## ring opening of adsorbed cyclo[CCHCH(O)CHCHCH] to CHCHCHCCHCHO* on Ir(111)
r²SCAN+rVV10//rev-vdW-DF2 results
remark: not checked against measurements
reaction energy at infinite separation of the adsorbed species: -0.59 eV

## cubic molybdenum [Im-3m], isolated 0.67 nm thick (110) slab, thickness: 3 atomic layers, adsorbate: N (ordered, top side only), coverage: 7.1 atoms/nm²
RPBE on rescaled r²SCAN geometries results
remark: this method missed its lab check on elements' work functions
electron work function W, mean of the top and bottom sides: 4.88 eV

## tetragonal moly disilicide [I4/mmm], interstitial titanium
optB86b-vdW on r²SCAN geometries results
remark: not checked against measurements; may not be converged with the cell's size
solution energy of Ti relative to bulk Ti: 5.41 eV

## breakdown of CHNH2 already adsorbed on Al/Sc-terminated Al3Sc(111) into NH2* and CH*
rev-vdW-DF2 results
remark: this method missed its lab check
forward activation barrier from the adsorbed reactant: 1.08 eV

## pristine (010) facet of Pnma NiSi (smallest lattice constant b), Cl atom (bonded to Si of the surface; Cl-surface Si 2.12 Å) of reacted GeCl4 (split into Cl3Ge (on Ni and Si) and Cl (on Si)), surface coverage 0.89 nm⁻²
r²SCAN on r²SCAN+rVV10 geometries results
remark: the thin slab distorts; the surface is metastable, as it has a lower form; other products may be lower
Bader effective charge of chlorine in the ground state: -0.76 e
Bader charge of Cl with the core hole (hole charge included): -0.09 e
extra electrons in the adsorbate's Bader volumes with the core hole relative to the ground state (overestimate of charge transfer): 0.46

## thermal atomic layer deposition of Ru on Ru(0001) using RuO4, NH3 and H2, pulsed in that order, doses: 10 Pa for 2 s then 100 Pa for 10 s then 100 Pa for 10 s, with 5 s purges
a mean-field microkinetic model on rev-vdW-DF2 (worse than guessing on published processes) results
remark: this model missed its lab check; no growth of Ru, with solid RuO2 favoured; that may be false, as this functional puts deposition too far uphill; not yet steady
net Ru growth per cycle at 100 °C: 0.054 atoms/nm²

## the gas-phase reaction Si(NMe2)3(SH) → Si(NMe2)3 + SH
a collision-limit estimate on ωB97M(2)//PBE0-D3(BJ) results
remark: not checked against measurements
common logarithm of an upper bound on the high-pressure-limit rate constant in s⁻¹ at 200 °C: -25.9
common logarithm of an upper bound on the high-pressure-limit rate constant in s⁻¹ at 300 °C: -18.1
common logarithm of an upper bound on the high-pressure-limit rate constant in s⁻¹ at 400 °C: -12.7

## OH-terminated α-cristobalite SiO2(101), 4.9 single SiOH/nm², reaction O-SiMe2(NMe2)* + NH2 → O-SiMe(NMe2)(CH2)* + NH3 (hydrogen abstraction by a radical; following O-H* + SiMe2(NMe2)2 → O-SiMe2(NMe2)* + HNMe2; the grafted Si is bonded to one O of the surface), cell cross-section 1.63 nm² parallel to the surface
rev-vdW-DF2//r²SCAN+rVV10 results
remark: not checked against measurements; depends on whether the radical takes a hydrogen bond
barrier height referenced to the adsorbed state: 0.22 eV
saddle-point energy relative to the separated reactants: 0.02 eV
activation energy of the reverse reaction starting from the adsorbed products: 0.47 eV

## monoclinic indium gallium zinc oxide [P2/m], interstitial iron, ordered-cation model, at the energy minimum of the migration pathway
DFT-r2SCAN results
remark: a rival form or path lies close; the supercell may bias an open shell's anisotropy; not checked against measurements
min eig(Pij), elastic dipole tensor, q = +2, EF − E_VBM = 0 (positive for expansion): 11.9 eV
P2 (principal elastic dipole components ordered P1 ≤ P2 ≤ P3, positive = expansive), q = +2, EF = E_VBM: 15.7 eV
maximum principal elastic dipole, charge +2, EF − E_VBM = 0 (positive for expansion): 34.8 eV

## gas-phase dissociation MoO2Cl(OtBu) → MoO2Cl + OtBu
ωB97M-V//ωB97X-D3(BJ) results
remark: not checked against measurements
BDE(0 K): 4.26 eV

## RuF3/RuAl(100) (Al termination, CH3 precoverage 5.6 nm⁻²), 1.07 nm² of surface per periodic cell
rev-vdW-DF2 results
remark: the layer rearranges into a higher form than its reference, and a lower one may exist
shortest adsorbate-to-substrate Ru–Al bond distance: 2.45 Å
minimum Ru(ads)-Ru(surf) bond distance: 3.01 Å
shortest adsorbate-to-substrate F–Al bond distance: 1.75 Å
longest intra-adsorbate Ru-F bond length: 2.21 Å

## gaseous AlCl3, from the crystal with space group C2/m, 2 formula units per primitive cell
rev-vdW-DF2 results
molecular dipole moment: 0.00 D
lowest harmonic vibrational frequency: 140 1/cm

## monoclinic (P21/c) ZrO2 with Ce on 6.25% of the cation sites, clamped to the polar phase's (001) plane at -3% biaxial strain, in its own lowest orientation, one quasi-random Zr30Ce2O64 cell
r²SCAN+rVV10 results
remark: not checked against measurements; the monoclinic phase is strongly distorted
total energy relative to the ferroelectric orthorhombic (Pca2_1) film: -13.8 meV per formula unit

## SiH2I* → SiHI* + H* on the Si-terminated CoSi2(111) surface
harmonic transition-state theory on RPBE//rev-vdW-DF2 results
log10 kf(200 °C) in s⁻¹: 11.0
log10 kf(300 °C) in s⁻¹: 11.3
log10 kf(400 °C) in s⁻¹: 11.5
log10 kb (s⁻¹ per site, unit coverages) at 300 °C: 8.1

## the gas-phase ligand exchange Pt(MeCp)(CH3)3 + AlH3 → PtH(MeCp)(CH3)2 + AlH2(CH3)
r²SCAN-D4//ωB97X-D3(BJ) results
remark: not checked against measurements
ΔrH(298 K): -59.6 kJ mol⁻¹

## non-crystalline In–Ga–Zn oxide with [In]:[Ga]:[Zn] = 1:3:6, O atom (bonded to 2 Ga and 1 Zn; 3.76 Å from the defect) at interstitial H (charge -1; as a hydroxyl; nearest metals Zn at 2.5 Å, Zn at 2.6 Å, Zn at 2.7 Å, Ga at 2.8 Å and Ga at 2.8 Å)
LAK on r²SCAN geometries results
remark: such values missed their lab check; a learned potential made the glass; metals trap two of the electrons, and in HSE06 such forms are almost never as stable as charge +1
oxygen-17 quadrupolar coupling C_Q: 5.34 MHz

## tetragonal niobium monoarsenide [I4_1md], free-standing [110] NW (diameter 0.96 nm), 20 atoms/cell, cell formula Nb10As10, 300 K, I ∥ wire axis
DFT-r2SCAN results
remark: not checked against measurements; partly reconstructed from the ideal cut
ballistic electrical conductance for a chemical potential shift of -0.2 eV: 3.88 G₀
ballistic electrical conductance for a chemical potential shift of -0.1 eV: 3.06 G₀
ballistic electrical conductance for a chemical potential shift of +0.1 eV: 3.95 G₀
ballistic electrical conductance for a chemical potential shift of +0.2 eV: 3.27 G₀

## gas-phase dissociative ionization e⁻ + CMe2 → CMe⁺ + CH3 + 2 e⁻
ωB97M-V//ωB97X-D3(BJ) results
remark: not checked against measurements; a ground state's spin is unsure
reaction threshold energy from thermochemistry at 0 K: 11.91 eV

## electron-impact ion-pair formation of As⁺ and Br⁻ from gas-phase AsBr
CCSD(T)//ωB97X-D3(BJ) results
remark: not checked against measurements; an atom's spin-orbit lowering may be too small
reaction threshold energy from thermochemistry at 0 K: 8.99 eV

## anatase TiO2 with 1 Gd for Ti and 1 Ta for Ti in 8 formula units, lowest arrangement found, stress-free, space group P1, the ideal anatase cell's axes a ≤ b
DFT-PBEsol results
remark: not checked against measurements; the cell is polar, so this may be a frozen ferroelectric's response; includes local shifts around the defects
ionic polarisation (point-charge model, formal valences): 5.2 μC/cm2

## a-Al2O3 with a surface OH coverage of 7.2 per nm², imidazole adsorbed, cell footprint 1.11 nm²
optB88-vdW//r²SCAN+rVV10 results
remark: not checked against measurements; one patch of a glass that a learned potential made; the slab has a lower form
non-dissociative adsorption energy (negative if bound): -1.58 eV

## gaseous NbF4Cl, name: chlorotetrafluoroniobium
binary-encounter-Bethe (BEB) theory on Hartree-Fock orbitals with an ωB97M-V threshold results
remark: not checked against measurements; Hartree-Fock's electronic state may differ from DFT's
peak electron-impact TICS: 9.35 Å²
peak position of the electron-impact ionization cross section: 108 eV

## wurtzite zinc monoxide, complex of interstitial lithium and magnesium replacing zinc, charge +1, atom: O with 1 Li at 1.93 Å, 1 Mg at 2.00 Å and 3 Zn at 2.03 to 2.06 Å, 1.9 Å from the defect
HSE06 ΔSCF on r²SCAN geometries results
remark: such values missed their lab check
change in oxygen 1s binding energy from its perfect-crystal value: 0.58 eV

## SiH3(NMe2) adsorbed on hydroxylated monoclinic HfO2(-111), with 2.3 terminal OH, 2.3 bridging OH and 2.3 H2O per nm², molecular adsorption, coverage 0.76 nm⁻²
rev-vdW-DF2//r²SCAN+rVV10 results
remark: not checked against measurements
adsorption energy, defined as E(adsorbate/surface) − E(surface) − E(free adsorbate): -0.61 eV